bare, distorted (100) surface of cubic TaN, surface Ta atom (bonded to 5 N, and to C of the adsorbate; 0.5 Å below the adsorbate-free surface's top heavy atom; one of 2 alike) beside intact adsorbed Ru(EtCp)2, adsorbed at a surface density of 0.65 × 10¹⁴ per cm² | RPBE ΔSCF on r2SCAN+rVV10 geometries (remark: its lab check passed, but had no case like this; the thin slab distorts; the surface is metastable, as it has a lower form; a lower magnetic state wasn't used; partly dissociated, with a bond stretched by over 18%; the slab is probably too thin, so it may be 0.4 eV off; its calibration, in a metal, may not carry over; a bond of the surface opens) | core-level Ta 4f7/2 binding energy (from the Fermi level, calibrated to one measured line): 23.76 eV
P at the coincidence interface of Cu(111) with Al-terminated wurtzite AlN(0001), one solute atom per 0.72 nm², matched at 13:9 surface cells, rotated by 13.9°, AlN strained by -2.2% and -2.2% | DFT (r2SCAN) (remark: this method missed its lab check; an idealized interface, with no sites tried inside the AlN; the conductor would break within itself first; includes a transfer of charge that parted faces wouldn't have) | Rice-Wang change in the work of separation per solute atom (negative if embrittling) (solute on the AlN fracture surface): -1.56 eV | change in the work of separation per area (solute on the AlN fracture surface): -0.35 J/m²
the aqueous reaction Si(OH)3(OB(OH)2) + H2O2 → B(OH)3 + Si(OH)3(OOH), undissociated molecules at 1 mol/L in pure water, no explicit solvent | PBE0-D3(BJ)/SMD//B3LYP-D4 (remark: checked against only a few measurements) | Gibbs energy of reaction at 25 °C: 13.6 kJ/mol
Rh(C2H4)2Cp adsorbed on Rh(211) precovered with 7.9 NH per nm², cell cross-section 1.78 nm^2 | RPBE//rev-vdW-DF2 (remark: the same calculation in rev-vdW-DF2 missed its lab check on clean surfaces) | formation energy (against Rh(C2H4)2Cp(g)): 0.30 eV
a-InZnO (In:Zn = 1:5), In atom (bonded to 6 O; 3.77 Å from the defect) at interstitial H (charge -1; as H on metal; nearest metals Zn at 1.7 Å, Zn at 1.7 Å, Zn at 1.7 Å, Zn at 3.3 Å and Zn at 3.4 Å) | DFT (r2SCAN) (remark: such values missed their lab check, which had only other elements; a learned potential made the glass; usually not the lowest form at this charge) | quadrupole coupling C_Q of ¹¹⁵In: 178 MHz | field-gradient asymmetry η: 0.25
O vacancy decorated with 2 H atoms near the (001) interface of monoclinic HfO2 on amorphous SiO2, depth in a-SiO2 = 6.2 Å, relative to interface 1 | HISS (remark: one site in one model; includes a wider rearrangement of the stack; the passivant doesn't stay bonded at the defect; an unsure charge correction; not checked against measurements) | passivation reaction energy (negative if exothermic) exchanging atoms with H2 molecules (Fermi level at mid-gap of monoclinic HfO2): -0.18 eV
AlN(0001), with three F for every four top Al atoms, reaction Al* + F* + HCOOH(g) → Al(HCOO)* + HF(g) at a top Al atom (originally bonded to 3 N and 3 F), 1.33 nm² cell | RPBE//r2SCAN+rVV10 (remark: not checked against measurements; the polar slab has an unscreened field) | reaction energy of the ligand's uptake: -0.89 eV
InSb (F-43m) with Ge on 3.12% of the In sites (4.5×10²⁰ cm⁻³), periodic array of neutral dopants, at the undoped r2SCAN+rVV10 lattice, no spin-orbit coupling | TASK on r2SCAN geometries (remark: the same calculation in HSE06 missed its lab check; the sampled k-points may miss some valleys) | rise of the absorption edge (undoped host with as many electrons in jellium): 1.075 eV | optical effective mass (undoped host with as many electrons in jellium): 0.191 m_e | unscreened plasma energy (undoped host with as many electrons in jellium): 1.80 eV
pristine (-111) facet of m-HfO2, I atom (bonded to Hf of the surface; accepting an H bond from O) of reacted HI (split into I (on Hf) and H (on O)), adsorbed at a surface density of 0.76 × 10¹⁴ per cm² | r2SCAN on r2SCAN+rVV10 geometries (remark: other products may be lower) | Bader charge of I (ground state): -0.65 e | Bader charge of I (with the core hole, counting its charge): 0.07 e | adsorbate's gain of Bader electrons with the core hole (which overstates the charge transfer): 0.27
pristine W(110), C atom (bonded to 2 H, N and C; one of 2 alike) of intact adsorbed trimethyl(pyrrolidino)silane, adsorbed at a surface density of 0.88 × 10¹⁴ per cm² | RPBE ΔSCF on r2SCAN+rVV10 geometries (remark: its lab check passed, but had no case like this) | core-level C 1s binding energy (from the Fermi level, calibrated to one measured line): 285.68 eV
bare Ru(0001) surface, band of the Mo-F stretch of F bonded to Mo and Ru (mixed with the skeletal bend at Mo bonded to five F and three Ru; skeletal bend at Ru bonded to F and 9 Ru; the lower in wavenumber of 2 such; one mode per cell) at the reacting site after the step MoF6 → MoF5* + F*, supercell cross-section 1.0 nm² | r2SCAN+rVV10 (remark: such values missed their lab check in r2SCAN+rVV10; the product may have lower forms) | harmonic wavenumber: 392 cm-1
dried amorphous SiO2, with strained, exposed Si and 1.4 free OH per nm², C atom (bonded to 3 H and N; C-N 1.50 Å) of intact adsorbed Hf(NEtMe)4, coverage 0.69 per nm² | r2SCAN ΔSCF on r2SCAN+rVV10 geometries (remark: not checked against measurements; one small patch, and a learned potential made the glass; the surface is metastable, as it has a lower form; at best metastable, as a reacted form is lower) | core-level C 1s binding-energy shift (relative to C bonded to 3 H and N in gaseous Hf(NEtMe)4, a mean over 4 such atoms): 0.83 eV | initial-state part of the C 1s shift (relative to C bonded to 3 H and N in gaseous Hf(NEtMe)4, a mean over 4 such atoms): 1.54 eV | final-state (screening) part of the C 1s shift (relative to C bonded to 3 H and N in gaseous Hf(NEtMe)4, a mean over 4 such atoms): -0.71 eV